Simulation summary

| Formula | Case | Functional | Displacement of Cu from the lattice site [Å] |
|---|---|---|---|
| 3C-SiC | copper substituting for carbon, relaxed off-site Cu, interstitial–vacancy-like configuration, defect charge +3 | DFT-r2SCAN | 1.34 |